Computed values

With DFT-HSE06, we obtain for Sn3GeSi10 (R3m) a calculated minimum direct band gap of 0.639 eV and a directionally averaged hole effective mass (harmonic mean) of 0.184 mₑ.